Crystal & Space group & Case & Theory & Remark & Result \\
\hline
Al$_3$Ru$_2$ & I4/mmm & Cl$_{i}$ diffusion, along the fastest axis, which lies in the (001) plane, Cl$_2$ pressure of 1 bar, dilute-solution approximation, ignoring compound phases & r2SCAN + harmonic transition-state theory & not checked against measurements; reaching this path from the most stable site may cost more & log10 permeability in atoms/(m·s) at 100 °C -64.1; log10 permeability in atoms/(m·s) at 400 °C -27.9; log10 permeability in atoms/(m·s) at 800 °C -11.0 \\
Pd & Fm$\bar{3}$m & S$_{i}$ diffusion, P_S$_2$ = 1 bar, hypothetical dilute solution with compound formation suppressed & r2SCAN+rVV10 + harmonic transition-state theory on rescaled r2SCAN geometries and vibrations & not checked against measurements; run without spin, though r2SCAN would give the crystal moments & log10 permeability in atoms/(m·s) at 800 °C 14.7 \\
Ni$_2$Si & Pnma & C$_{i}$ diffusion, parallel to [010], where diffusion is fastest, CH$_4$ and H$_2$ partial pressures of 1 bar each, dilute-solution approximation, ignoring compound formation & PBEsol + harmonic transition-state theory on rescaled r2SCAN geometries and vibrations & not checked against measurements & log10 permeability in atoms/(m·s) at 100 °C -34.2; log10 permeability in atoms/(m·s) at 400 °C -6.8; log10 permeability in atoms/(m·s) at 800 °C 6.2 \\
AlIr & Pm$\bar{3}$m & N$_{i}$ diffusion, p(NH$_3$) = p(H$_2$) = 1 bar, assuming a dilute solution and no compound formation & RPBE + harmonic transition-state theory on rescaled r2SCAN geometries and vibrations & not checked against measurements; the real crystal is probably full of vacancies, unlike this ideal one & log10 permeability in atoms/(m·s) at 100 °C -34.7; log10 permeability in atoms/(m·s) at 400 °C -8.5; log10 permeability in atoms/(m·s) at 800 °C 3.9 \\
Ni & Fm$\bar{3}$m & F$_{i}$ diffusion, FM order, HF/H$_2$ atmosphere with 1 bar of each gas, extrapolated from the dilute limit with compound formation suppressed & RPBE + harmonic transition-state theory & not checked against measurements & log10 permeability in atoms/(m·s) at 100 °C -46.4; log10 permeability in atoms/(m·s) at 400 °C -17.7; log10 permeability in atoms/(m·s) at 800 °C -4.3 \\
Ir & Fm$\bar{3}$m & B$_{i}$ diffusion, p(B$_2$H$_6$) = p(H$_2$) = 1 bar, assuming a dilute solution and no compound formation & RPBE + harmonic transition-state theory on rescaled r2SCAN geometries and vibrations & the same calculation in r2SCAN missed its lab check on diffusivities & log10 permeability in atoms/(m·s) at 100 °C -12.3 \\
AlCo & Pm$\bar{3}$m & O$_{i}$ diffusion, p(H$_2$O) = p(H$_2$) = 1 bar, assuming a dilute solution and no compound formation & r2SCAN + harmonic transition-state theory & not checked against measurements; run without spin, though r2SCAN would give the crystal moments; the barrier differs much at the rougher settings that chose the path & log10 permeability in atoms/(m·s) at 100 °C -19.0; log10 permeability in atoms/(m·s) at 400 °C -1.5; log10 permeability in atoms/(m·s) at 800 °C 6.8 \\
W & Pm$\bar{3}$n & F$_{i}$ diffusion, p(HF) = p(H$_2$) = 1 bar, assuming a dilute solution and no compound formation & r2SCAN + harmonic transition-state theory & not checked against measurements & log10 permeability in atoms/(m·s) at 100 °C -55.5; log10 permeability in atoms/(m·s) at 400 °C -23.1; log10 permeability in atoms/(m·s) at 800 °C -8.0 \\